Simulation summary

Formula & System & Method & Remark & Result \\
\hline
4H-SiC & C(Si)–Mg(Si), 4H polytype, charge +1, spin 3/2, on the hexagonal site of Si and the quasi-cubic site of Si, about Cs symmetry, nucleus: Si with 4 C at 1.87 to 1.88 Å, 1.87 Å from the atom with the most spin & HSE06 & the isotropic part lacks core polarization & weakest principal silicon-29 hyperfine coupling 10.2 MHz; ²⁹Si hyperfine parameter A2 (principal values ordered by magnitude) 10.2 MHz; largest-magnitude principal value of the ²⁹Si hyperfine tensor 10.9 MHz \\
a-HfO2 terminated by OH at an areal density of 6.7 nm⁻² & band of the antisymmetric Mo-O stretch of O bonded to Hf and Mo (one mode per cell) at the reacting site after the step O-H* + MoO2Cl2 → O-MoO2Cl* + HCl, 1.2 nm² per periodic cell & PBEsol & such values missed their lab check in r2SCAN+rVV10; one small patch, and a learned potential made the glass; the product may have lower forms & harmonic normal-mode frequency 779 cm^-1 \\
gallium zinc oxide (amorphous, 1 Ga per 1 Zn) & O atom (neighbours Ga at 1.88 Å (which has 4 O), Zn at 1.95 Å (4 O), Zn at 2.08 Å (4 O), Zn at 2.14 Å (4 O); 2.4 Å from the defect) at interstitial H (charge -1; as H on metal; nearest metals Zn at 1.6 Å, Zn at 1.8 Å, Ga at 3.1 Å, Ga at 3.1 Å and Zn at 3.3 Å) & r²SCAN ΔSCF & not checked against measurements; a learned potential made the glass; usually not the lowest form at this charge; without the cell's charged background, about 0.2 eV higher per unit of positive charge & O 1s core-level shift (CLS) from the mean O binding energy in the pristine film -0.45 eV \\
(110) CuCl surface & reaction Cu* + Cl* + 2 NMe3(g) → Cu vacancy + CuCl(NMe3)2(g) at a top Cu atom (originally bonded to 3 Cl), 1.60 nm² slab cell & ωB97M-V//r²SCAN+rVV10 & not checked against measurements; the whole slab distorted, so it may not be the real surface & overall energy of reaction per atom etched 0.49 eV \\
interstitial H in non-crystalline In-Sn oxide of metal ratio In:Sn = 5:1 & Δμ = 0 relative to ½H2, EF = CBM, sample 3 with 155 atoms & HISS & a learned potential made the glass; not checked against measurements & E_form (q = +1, most stable site) -1.42 eV; energy of formation at the most favourable site (charge -1, only the hydride included at -1) 0.69 eV \\
Be substituting for Ta in amorphous Ir45Ta55 & mean value over the sites sampled & PBEsol on r²SCAN geometries & not checked against measurements; a learned potential made the glass; only 2 sites gave a value; sites were chosen for an easy hop of the host's atom & dopant–vacancy pair binding energy, adjacent Ta vacancy, positive if attractive -0.87 eV; energy barrier for hopping into an adjacent Ta vacancy 0.40 eV \\
elementary step W(CH3)6(ads) + H(ads) → W(CH3)5(ads) + CH4(ads) on tetragonal WSi2(112) (Si termination) precovered with 7.2 H nm⁻² & slab cell with a surface area of 1.24 nm² & optB88-vdW//rev-vdW-DF2 & the same calculation in rev-vdW-DF2 missed its lab check on clean surfaces' barriers; the layer rearranges into a higher form than its reference, and a lower one may exist & transition-state energy relative to the separately adsorbed reactants 0.54 eV \\
hexagonal La2O3 & Ge(La)–O(i), charge +2, spin 1/2, about C1 symmetry, nucleus: O with 1 O at 1.32 Å and 3 La at 2.58 to 3.27 Å, part of the defect and with the most spin & DD-PBE0 on HSE06 geometries & - & isotropic part of the ¹⁷O hyperfine tensor -40.9 MHz; anisotropic ¹⁷O hyperfine coupling constant b (A∥ = a + 2b) -94.4 MHz; electric quadrupole interaction constant eQV_zz/h of O-17 16.3 MHz; Voronoi atomic spin population ρ 0.530 electrons \\
gas-phase dissociative electron attachment e⁻ + NbO(OH)(OiPr)2 → NbO(OH)(OiPr)⁻ + OiPr & - & ωB97M-V//ωB97X-D3(BJ) & not checked against measurements & thermochemical threshold Eth(0 K) 3.75 eV \\
amorphous Na2Si2O5 & one triplet O2 molecule & PBE0-D3(BJ) on r²SCAN+rVV10 geometries & not checked against measurements; a learned potential made the glass; the search can miss sites where the gas takes an electron or reacts & dissolution energy at the most favourable site (referenced to the free gas, negative for binding, 5-cell median) 0.06 eV \\
hydroxylated Al2O3(0001) of the α phase, with 15.3 bridging OH groups per nm² & reaction O-H* + (O)2GaMe* → (O)3Ga* + CH4 (later ligand exchange; following O-H* + GaMe3 → O-GaMe2* + CH4 and then O-H* + O-GaMe2* → (O)2GaMe* + CH4; the grafted Ga is bonded to two O and one OH of the surface), A_cell = 1.37 nm² & transition-state theory on r²SCAN+rVV10 & this method missed its lab check on barriers & log_10 of the elementary rate constant k in s⁻¹ for passage over the barrier at T = 100 °C -7.0; log_10 of the elementary rate constant k in s⁻¹ for passage over the barrier at T = 200 °C -2.8; log_10 of the elementary rate constant k in s⁻¹ for passage over the barrier at T = 300 °C 0.0; log_10 of the elementary rate constant k in s⁻¹ for passage over the barrier at T = 400 °C 1.9 \\
amorphous Ga2O3 & O atom (bonded to 3 Ga; 3.69 Å from the defect) at interstitial H (charge +1; as a hydroxyl; nearest metals Ga at 2.4 Å, Ga at 2.7 Å, Ga at 3.1 Å, Ga at 3.3 Å and Ga at 3.3 Å) & r2SCAN & not checked against measurements; a learned potential made the glass; without the cell's charged background, about 0.2 eV higher per unit of positive charge; with the core hole its sign may differ & O 1s binding energy shift without final-state effects, relative to the O average in the defect-free film -0.23 eV; initial-state O 1s core-level binding energy shift relative to the same atom in the defect-free structure -0.02 eV \\